Simulation summary

amorphous In-Ga oxide (In:Ga = 1:1), O atom (bonded to 4 In; 2.56 Å from the defect) at an O vacancy with one H 3.2 Å away (charge -1; as H on metal; the missing O was bonded to 1 In and 2 Ga; the metals nearest to the vacant site are In at 1.7 Å, Ga at 1.7 Å, Ga at 2.2 Å, Ga at 2.6 Å and Ga at 3.5 Å)
functional: r2SCAN
remark: such values missed their lab check; a learned potential made the glass; metals trap two of the electrons, and in HSE06 such forms are almost never as stable as charge +1; includes a lasting rearrangement of the glass
nuclear quadrupole coupling constant C_Q of ¹⁷O: -1.93 MHz
electric field gradient asymmetry parameter: 0.56

reaction CoH(tmeda)Cl* → Co(tmeda)Cl* + H* on Co(0001), tmeda: tetramethylethylenediamine
functional: rev-vdW-DF2
remark: this method puts whole depositions too far uphill; a pose with a barely broken bond is lower
Δ_rE for separately adsorbed species: 0.09 eV